Computed values

* an O vacancy near the interface of amorphous Al2O3 on amorphous InGaZn4O7, 5.1 Å into the amorphous Al2O3 from interface 2, at a site bonded to 3 Al: HSE06 (remark: one site in one model; one charge is only metastable; this method missed its lab check; includes rebonding) vertical level above valence band of amorphous InGaZn4O7 (charge 0 to +1) 1.50 eV, relaxation energy after the vertical transition (charge 0 to +1) 1.95 eV, mass-weighted displacement ΔQ between the charge states (+1/0) 4.6 amu^½ Å
* oxygen vacancy near the a-HfO₂/a-InGaZn₄O₇ interface, d = 3.1 Å from interface 2 into a-HfO₂, first shell 3 Hf / 1 Zn: HSE06 (remark: one site in one model; one charge is only metastable; this method missed its lab check; includes rebonding) vertical level above valence band of amorphous InGaZn4O7 (charge 0 to +1) 2.06 eV, relaxation energy after the vertical transition (charge 0 to +1) 1.55 eV, mass-weighted displacement ΔQ between the charge states (+1/0) 6.7 amu^½ Å